## orthorhombic HoSCl (space group Pmmn, orthorhombic), +1.5% uniaxial strain along [001]
rev-vdW-DF2 results
net spin moment: 1.33 μ_B/atom

## monoclinic RuIr₃Co₄ (space group C2/m, monoclinic), spins parallel
AM05 results
net spin moment: 0.65 μ_B/atom

## MgMnCoPt (space group P-42m), +2% biaxial strain in the (100) plane, other dimensions held
r²SCAN results
net spin moment: 1.33 μ_B/atom

## orthorhombic Cr₃Ir₁₃ (space group Amm2, orthorhombic)
TM results
remark: doubtful
net spin moment: 0.29 μ_B/atom

## tetragonal Ti₄CrN₄ (space group I4/m, tetragonal), +1.2% biaxial strain in the (001) plane
HSE results
net spin moment: 0.28 μ_B/atom

## LiLa2RuO6 (space group C2/m), -1.2% biaxial strain in the (001) plane
HLE16 results
net spin moment: 0.30 μ_B/atom

## rhombohedral Nb₂Fe₃Ni (space group R3̄m, rhombohedral), spins parallel
GGA-PBEsol results
net spin moment: 0.45 μ_B/atom

## tetragonal Hf₂Ir₂Co₂InPb (space group P4̄m2, tetragonal)
MS0 results
net spin moment: 0.38 μ_B/atom

## tetragonal Gd₂CuO₄ (space group I4/mmm, tetragonal), -0.8% uniaxial strain along [100]
optB86b-vdW+U+SOC results
net spin moment: 1.99 μ_B/atom

## cubic Ba₂GdSbO₆ (space group Fm3̄m, cubic)
PBEsol+U+SOC results
net spin moment: 0.70 μ_B/atom

## tetragonal CrRh₂Pb (space group I4/mmm, tetragonal), on the lattice of CrRh2Sn
HSE results
net spin moment: 0.00 μ_B/atom

## Co3AgSn3 (space group Cm)
r²SCAN results
net spin moment: 0.50 μ_B/atom

## monoclinic Ba₃IrO₆ (space group C2/m, monoclinic), +1.2% biaxial strain in the (010) plane
HSE results
remark: doubtful: two programs disagree under PBEsol
net spin moment: 0.30 μ_B/atom

## Fe3Co2Al3 (space group R3m), at 12 GPa
r²SCAN results
remark: doubtful
net spin moment: 0.48 μ_B/atom

## tetragonal HfCr₄Zn₃ (space group P4/mmm, tetragonal)
GGA-PBEsol results
remark: not the ground state
net spin moment: 1.42 μ_B/atom

## tetragonal GdTe₂ (space group P4/nmm, tetragonal)
mBEEF results
net spin moment: 2.32 μ_B/atom

## tetragonal UNi₅Al₂ (space group I4/mmm, tetragonal)
r2SCAN-L results
net spin moment: 0.19 μ_B/atom

## Fe2IrRh3Pt3 (space group Cm), +1% biaxial strain in the (010) plane
r²SCAN results
remark: not the ground state
net spin moment: 0.94 μ_B/atom

## Sc2Mn4SiGeC2 (space group Amm2)
r2SCAN+rVV10 results
net spin moment: 0.68 μ_B/atom

## cubic Cs₂CrBr₆ (space group Fm3̄m, cubic)
HSE results
net spin moment: 0.22 μ_B/atom

## tetragonal Ba₃Tb₂O₅Cl₂ (space group I4/mmm, tetragonal)
GGA-PBEsol results
net spin moment: 1.00 μ_B/atom

## monoclinic MnAlCl₆ (space group C2/m, monoclinic)
HSE results
net spin moment: 0.50 μ_B/atom

## L12 Fe3Ga (space group Pm-3m), +2% uniaxial strain along [110]
GGA-PBEsol results
net spin moment: 1.74 μ_B/atom

## trigonal RbCoBiCl₆ (space group P312, trigonal), spins alternating (0001) planes
GGA-PBEsol results
net spin moment: 0.00 μ_B/atom

## tetragonal GdCo₂Ge₂ (space group I4/mmm, tetragonal)
WC results
net spin moment: 0.00 μ_B/atom

## monoclinic Ta₆CoC₃S₆ (space group C2/m, monoclinic)
r²SCAN results
net spin moment: 0.11 μ_B/atom

## rhombohedral CaCrCl₆ (space group R3̄, rhombohedral)
LDA results
net spin moment: 0.25 μ_B/atom

## tetragonal WFe₂AuN (space group P4/mmm, tetragonal), on the lattice of CrFe2AuN
PBEsol+SOC results
net spin moment: 0.60 μ_B/atom

## tetragonal FePt₂Ni (space group P4/mmm, tetragonal)
r2SCAN+SOC results
net spin moment: 1.27 μ_B/atom

## cubic Nb₄Mn₄Ni₄GaSi₃ (space group P4̄3m, cubic)
HSE results
remark: doubtful
net spin moment: 0.66 μ_B/atom

## trigonal LaMnSbO₆ (space group P312, trigonal), at 6 GPa
HSE results
net spin moment: 0.33 μ_B/atom

## hexagonal Y₆FeBi₂ (space group P6̄2m, hexagonal)
optB86b-vdW+U+SOC results
net spin moment: 0.05 μ_B/atom